First-principles data

CaMgAg5 (I-4m2) | DFT (r2SCAN) | net magnetization 0.00 Bohr magnetons per atom
NaPdH2 (P4/mmm) | DFT (PBEsol) | electrical resistivity due to phonon scattering at 300 K along the least resistive direction 3.25 μΩ-cm | resistivity anisotropy ρ_max/ρ_min 3.74 | 300 K nanowire resistivity for a square cross section 8 nm on a side 8.3 μΩ-cm
Y2Ti3MoO12 (P-1) | DFT (r2SCAN) (remark: without LO-TO splitting) | maximum zone-center phonon frequency (no LO-TO splitting) 907 cm⁻¹
AgAuCl4 (I-4) | DFT (r2SCAN) | electron effective mass 2.67 m_e
rhombohedral CuTaO3 (copper tantalum oxide) (R-3c, #167) | DFT (r2SCAN) | net magnetization 0.00 Bohr magnetons per atom
CuMg2TaO5 (P31m) | DFT (r2SCAN) | atomic volume 11.2 Å3/atom
trigonal SbAsTe3 (P-3m1, #164), temperature: 300, doping: 18 | DFT (r2SCAN) | conductivity effective mass mc* at an electron concentration of 10¹⁸ cm⁻³ and 300 K 0.14 m_e | Nv*K* (n-type, n = 10¹⁸ cm⁻³, T = 300 K) 16.5 | best-axis power factor S²σ at optimal electron doping at 300 K for a relaxation time of 10 fs 40.8 μW/(cm K²) | p-type conductivity effective mass (10¹⁸ cm⁻³, 300 K) 0.37 m_e | hole complexity factor at p = 10¹⁸ cm⁻³ and T = 300 K 3.3 | maximum p-type power factor along the best axis at 300 K (τ = 10 fs) 12.3 μW/(cm K²)
orthorhombic SnInSeBr (Pmn2_1, #31) | DFT (r2SCAN) | electron effective mass 0.23 m_e
cubic Pd3AgH (palladium silver hydride) (Pm-3m, #221) | DFT (r2SCAN) | density ρ 11.04 g/cm³ | energy above the convex hull of competing phases -18 meV/atom | cohesion energy 3.59 eV/atom | N(EF) 0.69 per eV per atom
orthorhombic bismuth(III) oxyiodide (Pnma, #62) | r²SCAN+rVV10 | frequency of the lowest Γ-point optical mode 30 cm⁻¹ | highest optical phonon frequency for q → 0 including the nonanalytic term 550 cm⁻¹ | mean polar phonon frequency 66 cm⁻¹
trigonal CaZn2P2 (calcium zinc phosphide) (P-3m1, #164) | DFT (r2SCAN) | calculated smallest direct gap 1.41 eV
Ba4Sb5Br2 (I4/mmm) | optB86b-vdW | density ρ 5.71 g/cm³ | energy above the convex hull of competing phases 57 meV/atom | N(EF) 0.57 per eV per atom
tetragonal Cd3Li2SiAs4 (I-42m, #121) | DFT (r2SCAN) | net magnetization 0.00 Bohr magnetons per atom
rhombohedral Li2ThC3N6 (R32, #155) | DFT (PBEsol) | net magnetization 0.00 Bohr magnetons per atom
Li4TiCuP3 (Imm2) | DD-r²SCANH with spin-orbit coupling | minimum direct energy gap less the fundamental gap with the dielectric-dependent hybrid DD-r²SCANH 0.35 eV
tetragonal Rb2KZn2F7 (rubidium potassium zinc fluoride) (I4/mmm, #139) | r²SCAN+rVV10 | net magnetization 0.00 Bohr magnetons per atom
tetragonal ScTiRh5P2 (scandium titanium rhodium phosphide) (P4/mmm, #123) | DFT (r2SCAN) | ΔHf -1.01 eV/atom
tetragonal Li2SiAs2 (P-4m2, #115) | DFT (r2SCAN) | net magnetization 0.00 Bohr magnetons per atom
tetragonal CoPtP (cobalt platinum phosphide) (P4/nmm, #129) | DFT (PBEsol) | electrical resistivity at 300 K 24.5 μΩ-cm
ZnIBr (Pmmn) | r²SCAN+D4 (remark: or more) | maximum eigenvalue of the hole effective-mass tensor 50 m_e
monoclinic Hf3SiO8 (Cm, #8) | DFT (r2SCAN) | ion-clamped dielectric constant 4.35 | frequency of the lowest Γ-point optical mode 93 cm⁻¹ | highest optical phonon frequency for q → 0 including the nonanalytic term 935 cm⁻¹ | mean polar phonon frequency 193 cm⁻¹
Rb2HfAs2 (Ibam) | hybrid DFT (HSE06) | calculated smallest direct gap 1.29 eV
BiI2Br (Pnma) | r²SCAN+D4 | ΔHf -0.59 eV/atom
cubic ScNi4Au intermetallic (F-43m, #216) | r²SCAN, for the best-conducting or the mean polarisation | lowest plasmon energy for the most conductive or the average polarisation 10.78 eV